* reaction AlH(Me-amd)* → Al(Me-amd)* + H* on Al/Cu-terminated θ-CuAl2(101), Me-amd: N,N'-dimethylacetamidinate: harmonic transition-state theory on rev-vdW-DF2 (remark: this method missed its lab check on barriers) decadic logarithm of the forward rate coefficient in s⁻¹ at 200 °C 10.3, decadic logarithm of the forward rate coefficient in s⁻¹ at 300 °C 10.6, decadic logarithm of the forward rate coefficient in s⁻¹ at 400 °C 10.9, base-10 logarithm of the per-site reverse rate constant in s⁻¹ at 300 °C and unit coverages 10.0
* reaction PtO(MeCp)* → PtO* + (MeCp)* on Pt(111): harmonic transition-state theory on r²SCAN+rVV10//rev-vdW-DF2 (remark: the same calculation in rev-vdW-DF2 missed its lab check on barriers; an adsorbate's ring lies on the surface, and has nearly left its metal; may include the slab's own magnetism; the barrier may be far too high, as the path may not begin at the reactant's lowest pose) decadic logarithm of the forward rate coefficient in s⁻¹ at 200 °C 5.3, decadic logarithm of the forward rate coefficient in s⁻¹ at 300 °C 6.8, decadic logarithm of the forward rate coefficient in s⁻¹ at 400 °C 7.8
* step in which adsorbed RuO(OH) and adsorbed H react to give adsorbed RuO and adsorbed H$_2$O on Al/Ru-terminated RuAl(110): harmonic transition-state theory on rev-vdW-DF2 (remark: this method missed its lab check on barriers; the saddle is only one stage's, and another may be higher; DFT didn't follow the whole path) log10(k$_f$/s⁻¹) at 200 °C, per site at unit coverages -4.4, log10(k$_f$/s⁻¹) at 300 °C, per site at unit coverages -1.1, log10(k$_f$/s⁻¹) at 400 °C, per site at unit coverages 1.1, base-10 logarithm of the per-site reverse rate constant in s⁻¹ at 300 °C and unit coverages 7.4
* the reaction SiCl2N(CH3)2* → SiClN(CH3)2* + Cl* on Si-terminated Mo5Si3(110): harmonic transition-state theory on optB88-vdW//rev-vdW-DF2 (remark: the same calculation in rev-vdW-DF2 missed its lab check on barriers) decadic logarithm of the forward rate coefficient in s⁻¹ at 200 °C 8.0, decadic logarithm of the forward rate coefficient in s⁻¹ at 300 °C 8.9, decadic logarithm of the forward rate coefficient in s⁻¹ at 400 °C 9.6, base-10 logarithm of the per-site reverse rate constant in s⁻¹ at 300 °C and unit coverages 2.7
* reaction Ru(EtCp)2* → Ru(cyclo[C(CHCH3)CHCHCHCH])(EtCp)* + H* on Ru(0001) precovered with 7.5 CO per nm², supercell area of 1.59 nm²: harmonic transition-state theory on rev-vdW-DF2 (remark: this method missed its lab check on clean surfaces' barriers; may be too fast, as any rise to the separated fragments isn't counted) decadic logarithm of the forward rate coefficient in s⁻¹ at 200 °C 9.1, decadic logarithm of the forward rate coefficient in s⁻¹ at 300 °C 9.8, decadic logarithm of the forward rate coefficient in s⁻¹ at 400 °C 10.3
* reaction Ni(iPr-amd)2* → Ni(iPr-amd)* + iPr-amd* on Ni/Si-terminated NiSi(111) precovered with 3.9 Cl per nm², 1.54 nm² cell, iPr-amd: N,N'-diisopropylacetamidinate: harmonic transition-state theory on r²SCAN+rVV10//rev-vdW-DF2 (remark: the same calculation in rev-vdW-DF2 missed its lab check on clean surfaces' barriers; the surface itself rearranges; the layer rearranges into a higher form than its reference, and a lower one may exist; an adsorbed state may be short-lived; the saddle has no imaginary mode on a rigid slab; the search may have missed a lower arrangement of the layer; may be too fast, as any rise to the separated fragments isn't counted) decadic logarithm of the forward rate coefficient in s⁻¹ at 200 °C 5.3, decadic logarithm of the forward rate coefficient in s⁻¹ at 300 °C 6.3, decadic logarithm of the forward rate coefficient in s⁻¹ at 400 °C 6.9
* chlorine transfer from adsorbed SiBr$_3$Cl to the Si-terminated (10$\bar{1}$1) surface of hexagonal MoSi$_2$ to form adsorbed SiBr$_3$: harmonic transition-state theory on optB88-vdW//rev-vdW-DF2 (remark: the same calculation in rev-vdW-DF2 missed its lab check on barriers; the surface itself rearranges) decadic logarithm of the forward rate coefficient in s⁻¹ at 200 °C 4.1, decadic logarithm of the forward rate coefficient in s⁻¹ at 300 °C 5.6, decadic logarithm of the forward rate coefficient in s⁻¹ at 400 °C 6.7, base-10 logarithm of the per-site reverse rate constant in s⁻¹ at 300 °C and unit coverages -1.9, log₁₀ of the surface reaction probability per collision from the gas phase at 300 °C -6.1
* Hf(NH$_3$)I(a) → Hf(NH$_2$)I(a) + H(a) on HfN(100)-Hf/N: harmonic transition-state theory on r²SCAN+rVV10//rev-vdW-DF2 (remark: the same calculation in rev-vdW-DF2 missed its lab check on barriers; the barrier may be too low, as DFT didn't follow the whole path) decadic logarithm of the forward rate coefficient in s⁻¹ at 200 °C 8.8, decadic logarithm of the forward rate coefficient in s⁻¹ at 300 °C 9.4, decadic logarithm of the forward rate coefficient in s⁻¹ at 400 °C 9.8, base-10 logarithm of the per-site reverse rate constant in s⁻¹ at 300 °C and unit coverages -7.5
* the reaction Ir(EtCp)(cod)* → Ir(cod)* + (EtCp)* on Ir(211) precovered with 5.5 H per nm², 1.82 nm² cell, cod: 1,5-cyclooctadiene: harmonic transition-state theory on rev-vdW-DF2 (remark: this method missed its lab check on clean surfaces' barriers; an adsorbate's ring lies on the surface, and has nearly left its metal; the barrier may be far too high, as the path may not begin at the reactant's lowest pose; DFT didn't follow the whole path; may be too fast, as any rise to the separated fragments isn't counted) decadic logarithm of the forward rate coefficient in s⁻¹ at 200 °C -11.1, decadic logarithm of the forward rate coefficient in s⁻¹ at 300 °C -6.4, decadic logarithm of the forward rate coefficient in s⁻¹ at 400 °C -3.1
* the reaction cyclo[C(CH3)(SiH2)CHCHCHCH]* → cyclo[C(CH3)(SiH)CHCHCHCH]* + H* on Si-terminated HfSi(210) (axes b < c < a): harmonic transition-state theory on r²SCAN+rVV10//rev-vdW-DF2 (remark: the same calculation in rev-vdW-DF2 missed its lab check on barriers) decadic logarithm of the forward rate coefficient in s⁻¹ at 200 °C 10.6, decadic logarithm of the forward rate coefficient in s⁻¹ at 300 °C 11.3, decadic logarithm of the forward rate coefficient in s⁻¹ at 400 °C 11.7, base-10 logarithm of the per-site reverse rate constant in s⁻¹ at 300 °C and unit coverages 10.4
* reaction HI* + O* → OH* + I* on Sc/Si-terminated ScSi(010) (axes c < a < b): harmonic transition-state theory on rev-vdW-DF2 (remark: this method missed its lab check on barriers) log10(k$_f$/s⁻¹) at 200 °C, per site at unit coverages 12.4, log10(k$_f$/s⁻¹) at 300 °C, per site at unit coverages 12.4, log10(k$_f$/s⁻¹) at 400 °C, per site at unit coverages 12.3, base-10 logarithm of the per-site reverse rate constant in s⁻¹ at 300 °C and unit coverages -6.2
* SiHCl$_2$–Cl bond-breaking step SiHCl$_3$* → SiHCl$_2$* + Cl* on Si-terminated TaSi$_2$(10$\bar{1}$2) with 7.9 CH$_3$ nm⁻² preadsorbed, supercell area of 1.53 nm²: harmonic transition-state theory on r²SCAN+rVV10//rev-vdW-DF2 (remark: the same calculation in rev-vdW-DF2 missed its lab check on clean surfaces' barriers; the surface itself rearranges; the layer has a lower arrangement that the search missed; the barrier may be too high, as the path starts above the reactants' lowest state; the layer rearranges into a higher form than its reference, and a lower one may exist; the barrier may be too low, as DFT didn't follow the whole path) decadic logarithm of the forward rate coefficient in s⁻¹ at 200 °C -8.8, decadic logarithm of the forward rate coefficient in s⁻¹ at 300 °C -5.0, decadic logarithm of the forward rate coefficient in s⁻¹ at 400 °C -2.3